Simulation summary

According to r2SCAN+SOC, Au5Ag2In6Sb2 (P1) has a density of states within about 0.4 eV of the Fermi level of 0.303 states/eV per atom. According to vdW-DF3-opt2, Ca10 N4 S3 Se1 (P1) (remark: doubtful) has a hole mass (harmonic mean over directions) of 1.626 m_e. According to TASK, Ni at the Si position (Ni_Si) in HP3-silicon(IV) sulfide (1 out of 8) has a net spin moment of the cell of 2 μB and a largest spin moment on one atom of 1.042 μB. At the GGA-PBEsol level, NaPdTl2F6 (I4/mmm) (remark: without LO-TO splitting) shows a top optical phonon of 532 cm⁻¹. At the r2SCAN+D3(BJ)-ATM level, In at the Cd position (In_Cd) (site 2 of 2) in Cd1 S3 Zn2 (Cm) (1 out of 6) shows a substitution energy of 1.3 eV. According to HSE, As1 O6 Sb1 Sr1(11-20) surface (P312) (7.7-Å-thick slab) has a computed smallest direct gap of 4.122 eV. According to r²SCAN, the (100) surface of Mg3Si2 (P43212) (10.4 Å film) has a mean distance to the nearest neighbour of 2.584 Å, a distance between the film's outermost nuclei of 9.048 Å and a shortest distance between two atoms of 2.383 Å. At the WC level, the (001) surface of Au5Sn4 (I4/m) (8.1 Å film) shows a work function of 4.4 eV. At the r²SCAN level, Sr2Mg2SiSn (P21/m) shows a volume of 28 Å³ per atom. At the HSE06+D3 level, SnTeS4 (P2/m) shows a lattice constant a of 6.080 Å, a lattice constant b of 3.706 Å, a lattice constant c of 6.447 Å, a density of 4.282 g/cm³, a mean distance to the nearest neighbour of 2.580 Å and a β of the conventional cell of 90.02 °. According to r2SCAN+SOC, Se5 Si1 Y5(010) surface (C2/m) (8.5-Å-thick slab) (remark: doubtful: it includes the strain energy of another functional's geometry) has a surface energy of 0.6 J/m². According to r2SCAN+D3(BJ), neutral N at an interstitial site (N_i) in Mo1 S7 Se1 Ta3 (R3m) (periodic cell with 36 atoms) has a density of states within about 0.4 eV of the Fermi level of 0.350 states/eV per atom.